Calculated properties

[HSE06] monoclinic Hf3Zr3Nb2N8 (C2/m), Va_N^{0} defect (site 3 of 4), 48-atom host supercell: density of states within about 0.4 eV of the Fermi level = 0.281 states/eV per atom
[r2SCAN+D3(BJ)] orthorhombic Ta2NbWS8 (Pmm2), Va_Ta^{0} defect (site 2 of 2), 24-atom host supercell: mean outward shift of the defect site's first shell of neighbours = 0.055 Å, largest shift of a host atom = 0.096 Å
[TM] rhombohedral cesium hexafluoroaurate (R-3m) (remark: doubtful: it includes the strain energy of another functional's geometry): energy of formation = -1.58 eV per atom
[mBEEF] cubic Ti6Pt7Al16 (Fm-3m): energy of formation = -0.97 eV per atom
[PBEsol] orthorhombic Na2NiSe2 (Cmc21): density = 4.168 g/cm³, mean distance to the nearest neighbour = 2.574 Å, lattice constant a = 3.499 Å, lattice constant b = 10.74 Å, lattice constant c = 11.13 Å, mean distance from Ni to its 4 nearest neighbours = 2.325 Å
[PBEsol] tetragonal ScNi2Al2 (P4/nmm), (100) surface plane, slab thickness = 5.7 Å: calculated band gap = 0.00 eV
[r2SCAN] cubic CaHe2ZrF6 (Fm-3m), Va_Ca^{0} defect, 40-atom host supercell (remark: doubtful: the cell's symmetry or starting geometry may have kept it from a lower structure): largest spin moment on one atom = 0.283 μB
[r2SCAN] tetragonal HfAgGe2 (P4/nmm): lattice constant a = 3.842 Å, lattice constant c = 9.616 Å, density = 10.10 g/cm³, mean distance to the nearest neighbour = 2.748 Å, shortest distance between two atoms = 2.716 Å
[r2SCAN] hexagonal YbPdPb (P-62m), Au_Pd defect (next to 3 Pb and 6 Yb), 11.1% Au doping (remark: doubtful: the average over energy may be far from the value at the Fermi level itself, and can even change the other way): density of states within about 0.4 eV of the Fermi level = 4.308 states/eV per atom
[LDA] Au2Al (Pnma), (001) surface, 17.7 Å film: density of states within about 0.2 eV of the Fermi level = 0.298 states/eV per atom
[HSE06] orthorhombic CaAuZn3 (Cmcm), (110) surface plane, slab thickness = 15.3 Å (remark: doubtful: it includes the strain energy of another functional's geometry): surface energy = 0.74 J/m²
[SevenNet-l3i5 (machine-learned potential)] FeBi2F8 (C2/m) (remark: without LO-TO splitting): top optical phonon = 517 cm⁻¹
[r2SCAN+rVV10] rhombohedral Ti4Ni3 (R-3): density of states within about 0.4 eV of the Fermi level = 1.174 states/eV per atom
[r2SCAN+rVV10] ZrPbO4 (I41/a): mean electron mass = 0.41 electron masses
[LDA] monoclinic Ir4PbGe3 (Pm) (remark: doubtful: it includes the strain energy of another functional's geometry): energy of mixing from IrGe and IrPb in the Pnma structure = 65.96 meV/atom
[PBEsol] cubic silver astatide (F-43m), (110) surface plane, slab thickness = 14.1 Å (remark: doubtful: the cells may differ in a second way, such as a distortion that only some of them made, so their differences needn't come from the stated change): electron affinity = 4.62 eV
[HSE06] orthorhombic Hf2TiN (Immm), (010) surface plane, slab thickness = 6.1 Å: density of states within about 0.2 eV of the Fermi level = 0.499 states/eV per atom
[r2SCAN] monoclinic Al3PAs2 (C2), (100) surface plane, slab thickness = 11.9 Å: surface energy = 0.94 J/m²
[r2SCAN] tetragonal Zr4FeCo (I422), Va_Zr^{0} defect, 24-atom cell, μ_i = μ_i(pure element): defect formation energy = 2.95 eV
[PET-MAD-S 1.6 (machine-learned potential)] Ta5Se4 (I4/m): elastic constant C44 = 90.89 GPa, highest zone-centre vibration of the computed cell = 247.2 cm⁻¹, Poisson's ratio (Hill average) = 0.260, longitudinal speed of sound in a polycrystal = 4.348 km/s, transverse speed of sound in a polycrystal = 2.475 km/s, elastic Debye temperature = 310.3 K
[r2SCAN] rhombohedral NaAg3ZrSe3S (R3m): transverse speed of sound in a polycrystal = 1.511 km/s, elastic Debye temperature = 168.1 K
[r2SCAN] Ba2In (Pnma), (010) surface, 5.8 Å film: work function = 2.22 eV
[HSE12s] tetragonal iron digermanide (I4/mcm), Re_Ge defect, 1 in every 16 substituted: density of states within about 0.4 eV of the Fermi level = 0.313 states/eV per atom, spin polarisation near the Fermi level = -3.61 %, net spin moment of the cell = 19.76 μB, largest spin moment on one atom = 2.900 μB
[PET-MAD-S 1.6 (machine-learned potential)] hexagonal CaAuSb (P63mc): bulk modulus = 49 GPa